Computed values

| Formula | Case | Functional | Remark | Result |
|---|---|---|---|---|
| amorphous HfO₂ with 6.7 OH per nm² after the reaction O-H* + Ru(C₆H₆)(chd) → O-Ru(C₆H₆)(chd·H)* | reaction Ru(C6H6)(chd·H)* + H2 → RuH(C6H6)* + chd·H2, 1.19 nm² periodic slab, gas held at 10 Pa | transition-state theory on HSE06-D3(BJ)//r2SCAN+rVV10 | not checked against measurements; a lower path may exist; one patch of a glass that a learned potential made; other bonds change too | kB T² d ln k/dT for the reaction from the adsorbed state at 250 °C 0.65 eV; base-10 logarithm of the unimolecular rate constant from the adsorbed state in s⁻¹ at 250 °C 4.9; log10(k_rev/s⁻¹) at 250 °C 9.6; log10 of the reactive sticking probability at 250 °C -7.3 |
| amorphous MoO3 with 4.1 OH per nm² (a model of molybdenum's native oxide), carrying the product of O-H* + Ru(acac)3 → O-Ru(acac)2* + Hacac | reaction Ru(acac)2* + H2 → RuH(acac)* + Hacac, 1.46 nm² periodic slab, gas held at 10 Pa | transition-state theory on HSE06-D3(BJ)//r2SCAN+rVV10 | not checked against measurements; one patch of a glass that a learned potential made; the precursor's own reaction is doubtful | kB T² d ln k/dT for the reaction from the adsorbed state at 250 °C 1.50 eV; base-10 logarithm of the unimolecular rate constant from the adsorbed state in s⁻¹ at 250 °C -4.4; log10(k_rev/s⁻¹) at 250 °C -0.2; Ea,des of the gaseous product at 250 °C (Arrhenius) 1.77 eV; log10 k in s⁻¹ for the product desorption step at 250 °C 1.6; log10 of the reactive sticking probability at 250 °C -16.7 |